First-principles data

Within harmonic transition-state theory on optB88-vdW//rev-vdW-DF2, IrF$_{6}$* → IrF$_{5}$* + F* on Si-terminated IrSi(011) (b < a < c) with 7.6 Cl nm⁻² preadsorbed (slab cell with a surface area of 1.57 nm²) (remark: the same calculation in rev-vdW-DF2 missed its lab check on clean surfaces' barriers; the barrier may be too high, as the path starts above the reactants' lowest state; the layer rearranges into a higher form than its reference, and a lower one may exist; the saddle is mainly another motion than the bond's breaking; may be too fast, as any rise to the separated fragments isn't counted) is found to have a log10(k$_{f}$/s⁻¹) at 200 °C of 9.5, a log10(k$_{f}$/s⁻¹) at 300 °C of 10.0 and a log10(k$_{f}$/s⁻¹) at 400 °C of 10.4.
Within harmonic transition-state theory on optB88-vdW//rev-vdW-DF2, the dissociation of adsorbed (CH$_{3}$)$_{3}$CNH$_{2}$ into adsorbed CH$_{3}$C(CH$_{2}$)(CH$_{3}$)NH$_{2}$ and H on F-precovered Ru(0001) (11.8 F atoms per nm²) (slab cell with a surface area of 1.02 nm²) (remark: the same calculation in rev-vdW-DF2 missed its lab check on clean surfaces' barriers; the barrier may be too high, as the path starts above the reactants' lowest state; may be too fast, as any rise to the separated fragments isn't counted) is found to have a log10(k$_{f}$/s⁻¹) at 200 °C of -2.7, a log10(k$_{f}$/s⁻¹) at 300 °C of -0.2 and a log10(k$_{f}$/s⁻¹) at 400 °C of 1.6.
CH$_{2}$CCH* → CHCCH* + H* on Ir(100) was studied in harmonic transition-state theory on rev-vdW-DF2 (remark: this method missed its lab check on barriers), where its log10(k$_{f}$/s⁻¹) at 200 °C equals 1.9, its log10(k$_{f}$/s⁻¹) at 300 °C equals 3.9, its log10(k$_{f}$/s⁻¹) at 400 °C equals 5.3 and its 300 °C reverse rate constant per site at unit coverages, log10(k/s⁻¹) equals 5.1.
Within harmonic transition-state theory on optB88-vdW//rev-vdW-DF2, the reaction Al(C2H5)(Cp)* → Al(C2H5)* + (Cp)* on Al-terminated D023-ZrAl3(110) (remark: the same calculation in rev-vdW-DF2 missed its lab check on barriers; no saddle, as the path falls straight to the products) is found to have a log10(k$_{f}$/s⁻¹) at 200 °C of 13.0, a log10(k$_{f}$/s⁻¹) at 300 °C of 13.1, a log10(k$_{f}$/s⁻¹) at 400 °C of 13.1 and a 300 °C reverse rate constant per site at unit coverages, log10(k/s⁻¹) of 10.4.
SiIOC(CH$_{3}$)(CHC(CH$_{3}$)(O))(ads) → acac(ads) + SiI(ads) on ScSi(010) with Sc/Si termination (axes c < a < b) (acac: acetylacetonate) was studied in harmonic transition-state theory on optB88-vdW//rev-vdW-DF2 (remark: the same calculation in rev-vdW-DF2 missed its lab check on barriers; close to its periodic image, so may depend on the cell's size; the path may rise further; the barrier may be far too high, as the path may not begin at the reactant's lowest pose; only an estimate, as no saddle converged; further bonds break past the saddle), where its log10(k$_{f}$/s⁻¹) at 200 °C equals 3.2, its log10(k$_{f}$/s⁻¹) at 300 °C equals 4.8, its log10(k$_{f}$/s⁻¹) at 400 °C equals 6.0 and its 300 °C reverse rate constant per site at unit coverages, log10(k/s⁻¹) equals -2.3.
the surface reaction CH$_{3}$N(C)CHCO_ads → CH$_{3}$N(C)CH_ads + CO_ads over Co(0001) was studied in harmonic transition-state theory on rev-vdW-DF2 (remark: this method missed its lab check on barriers), where its log10(k$_{f}$/s⁻¹) at 200 °C equals 6.6, its log10(k$_{f}$/s⁻¹) at 300 °C equals 7.7, its log10(k$_{f}$/s⁻¹) at 400 °C equals 8.5 and its 300 °C reverse rate constant per site at unit coverages, log10(k/s⁻¹) equals 5.0.
cyclo[C(CH)CCHCHCH]* → cyclo[C(CH)CCCHCH]* + H* on the Al-terminated (10$\bar{1}$1) surface of Ni$_{2}$Al$_{3}$ was studied in harmonic transition-state theory on RPBE//rev-vdW-DF2, where its log10(k$_{f}$/s⁻¹) at 200 °C equals 0.1, its log10(k$_{f}$/s⁻¹) at 300 °C equals 2.3, its log10(k$_{f}$/s⁻¹) at 400 °C equals 3.9 and its 300 °C reverse rate constant per site at unit coverages, log10(k/s⁻¹) equals 2.5.
Within harmonic transition-state theory on r2SCAN+rVV10//rev-vdW-DF2, the step HCOOH* + I* → HCOO* + HI* on Mo(321) with a preadsorbed I coverage of 5.4 nm⁻² (slab cell with a surface area of 1.11 nm²) (remark: the same calculation in rev-vdW-DF2 missed its lab check on clean surfaces' barriers; the layer rearranges into a higher form than its reference, and a lower one may exist; the path's real top is probably higher; only an estimate, as no saddle converged) is found to have a log10 of the forward rate constant in site⁻¹ s⁻¹ at 200 °C and unit coverages of 4.9, a log10 of the forward rate constant in site⁻¹ s⁻¹ at 300 °C and unit coverages of 6.5, a log10 of the forward rate constant in site⁻¹ s⁻¹ at 400 °C and unit coverages of 7.7 and a 300 °C reverse rate constant per site at unit coverages, log10(k/s⁻¹) of 9.1.